Simulation summary

crystal	space group	case	functional	remark	result
P_Si substitutional defect at the coincidence-site interface of B20-type CoSi(001) and N-terminated TiN(111)	-	one solute atom per 1.15 nm², matched at 6:15 surface cells, rotated by 0°, TiN strained by 1.5% and -2.4%	RPBE	not checked against measurements; an idealized interface, with no sites tried inside the TiN; the host has moments that may be an artifact; the interface was relaxed in a higher electronic state	segregation energy from a substitutional site in bulk CoSi (negative if bound) (most stable site) -0.47 eV
vanadium aluminum carbide	No. 194	O interstitial defect, most stable site, O next to 3 Al and 2 V	r2SCAN meta-GGA	-	shortest O-Al distance 1.85 Å; shortest O-V distance 2.14 Å; distance of O from the nearest ideal Al site 1.67 Å
bulk solid phase of SnF$_{4}$	I4/mmm	etch reaction SnF4(s) + 3 H2(g) → SnH3F(g) + 3 HF(g)	ωB97M-V//r²SCAN+rVV10	only r2SCAN+rVV10 has a lab check's verdict	overall reaction energy per atom removed 2.69 eV
an extra C atom in amorphous TiN	-	in one cell, at the highest saddle of the easiest endless path, with nearby atoms N 1.44, Ti 2.00, Ti 2.08, Ti 2.24, Ti 2.26, Ti 2.35 Å away, without zero-point energy	PBEsol on rescaled r²SCAN geometries	not checked against measurements; for H in metallic glasses such barriers are mostly above the measured ones; a learned potential made the glass	activation energy of permeation (per atom, from diamond) 3.34 eV